Simulation summary

[optB86b-vdW] 5-layer stack of H-MoTe2 in AbA BcB AbA BcB AbA stacking, registry given bottom first, anions in caps (remark: not checked against measurements): calculated bandgap = 0.84 eV
[HSE06 on r2SCAN+rVV10 geometries] polar orthorhombic (Pca21) Hf0.5Zr0.5O2 with Sc on 6.25% of the cation sites and compensating vacancies on 1.56% of the O sites, (111) film at -1% biaxial strain, one quasi-random Hf15Zr15Sc2O63 cell, uniform polarization reversal with the polar and spacer layers swapping roles: calculated bandgap (at the transition state) = 5.44 eV
[HSE06 on r2SCAN+rVV10 geometries] m-phase ZrO2 (P21/c) with a silicon content of 6.25% of all cations, in-plane lattice fixed to the polar phase's (111) plane at +2% biaxial strain, most stable orientation of this phase, one Zr30Si2O64 special quasirandom structure (remark: not checked against measurements): calculated bandgap (counting any defect levels) = 5.29 eV
[HSE06 on r2SCAN+rVV10 geometries] wurtzite Zn0.67Mg0.33O in which Na replaces 4.17% of the cations and 2.08% of the O sites are left vacant for charge compensation, stress-free, one Zn30Mg16Na2O47 SQS, most favourable unconstrained ferroelectric reversal path identified in a cell of 48 f.u.: calculated bandgap (at the transition state) = 3.10 eV
[HSE06 on r2SCAN+rVV10 geometries] Mg-substituted perovskite CaTiO3 (1 Mg on Ca sites per 8 formula units), stress-free, space group Pm (remark: not checked against measurements): calculated bandgap = 3.97 eV
[r2SCAN] planar-constrained hexagonal h-GaN with 33.3% of the cations replaced by Nd, fully relaxed, single Ga32Nd16N48 SQS (remark: the same calculation in HSE06 missed its lab check; 4f levels left out): calculated bandgap (counting any defect levels) = 1.34 eV
[HSE06 on r2SCAN+rVV10 geometries] ZrO2 (polar orthorhombic Pca2₁) doped with Sc on 6.25% of the cation sublattice and charge-balanced by vacancies on 1.56% of O sites, (001) film, in-plane biaxial strain +1%, a single quasi-random Zr30Sc2O63 configuration (remark: not checked against measurements): calculated bandgap (counting any defect levels) = 4.92 eV
[HSE06 on r2SCAN+rVV10 geometries] Ce-substituted Hf0.5Zr0.5O2 with the tetragonal P42/nmc structure and an Ce cation fraction of 6.25%, in-plane lattice fixed to the polar phase's (001) plane at -3% biaxial strain, most stable orientation of this phase, one Hf15Zr15Ce2O64 special quasirandom structure (remark: not checked against measurements): calculated bandgap (counting any defect levels) = 4.32 eV